First-principles data

| compound | space group | system | functional | result |
|---|---|---|---|---|
| Al4P3As | R3m | [0001], [11-20] shear strain component = +4.5% | GW (G0W0@PBE) | calculated band gap 1.92 eV |
| La2SSe2 | P-6m2 | -2.4% biaxial strain in the (10-10) plane | PET-MAD-S 1.6+D3(BJ) (machine-learned potential) | energy relative to the unstrained cell 7.984 meV/atom; mean in-plane stress, positive in tension -1.644 GPa |